{"compound": "the gas-phase ion-pair formation e⁻ + VO(NH2)3 → V(NH2)3⁺ + O⁻ + e⁻", "method": "PBE0-D3(BJ)//ωB97X-D3(BJ)", "remark": "not checked against measurements", "thermochemical threshold energy at 0 K [eV]": 11.52}
{"compound": "dissociative attachment of a free electron to Nb(O)H (gas phase, products NbH⁻ and O)", "method": "PBE0-D3(BJ)//ωB97X-D3(BJ)", "remark": "not checked against measurements; a ground state's spin is unsure", "thermochemical threshold energy at 0 K [eV]": 6.83}
{"compound": "gas-phase dissociative ionization e⁻ + WO2(OH)(OtBu) → WO2(OH) + OtBu⁺ (rearranged) + 2 e⁻", "method": "B2GP-PLYP-D3(BJ)//ωB97X-D3(BJ)", "remark": "not checked against measurements", "thermochemical threshold energy at 0 K [eV]": 10.86}
{"compound": "dissociative attachment of a free electron to C2F5I (gas phase, products CF3CFI⁻ and F)", "system": "parent molecule: pentafluoroiodoethane", "method": "PBE0-D3(BJ)//ωB97X-D3(BJ)", "remark": "not checked against measurements", "thermochemical threshold energy at 0 K [eV]": 2.65}
{"compound": "the gas-phase dissociative electron attachment e⁻ + GaHBr → GaBr⁻ + H", "method": "ωB97M-V//ωB97X-D3(BJ)", "remark": "not checked against measurements", "thermochemical threshold energy at 0 K [eV]": 0.67}
{"compound": "gas-phase DEA channel Si(NCO)3 + e⁻ → Si(NCO)2 + NCO⁻", "method": "B2GP-PLYP-D3(BJ)//ωB97X-D3(BJ)", "remark": "not checked against measurements", "thermochemical threshold energy at 0 K [eV]": -0.19}
{"compound": "appearance of Cl⁺ from gaseous Hf(CF3)Cl3 under electron impact (co-products: Hf(CF3)Cl2 + 2 e⁻)", "method": "B2GP-PLYP-D3(BJ)//ωB97X-D3(BJ)", "remark": "not checked against measurements", "thermochemical threshold energy at 0 K [eV]": 18.33}
{"compound": "e + FeI → Fe+ + I- + e (ion-pair production, gas phase)", "method": "PBE0-D3(BJ)//ωB97X-D3(BJ)", "remark": "not checked against measurements; a ground state's spin is unsure", "thermochemical threshold energy at 0 K [eV]": 7.11}